Simulation summary

r2SCAN+rVV10 run on polar orthorhombic (Pca21) HfO2 with Ti on 12.5% of the cation sites, clamped to the polar phase's (111) plane at +2% biaxial strain, in its own lowest orientation, one quasi-random Hf28Ti4O64 cell finished: average Bader charge of Ti = 2.36 e, average Bader charge of Hf = 2.73 e, average Bader charge of O = -1.34 e
r2SCAN+rVV10 run on polar orthorhombic (Pca21) Hf0.5Zr0.5O2 with Ti on 12.5% of the cation sites, clamped to the polar phase's (001) plane at 0% biaxial strain, in its own lowest orientation, one quasi-random Hf14Zr14Ti4O64 cell finished: average Bader charge of Ti = 2.36 e, average Bader charge of Hf = 2.73 e, average Bader charge of Zr = 2.69 e, average Bader charge of O = -1.33 e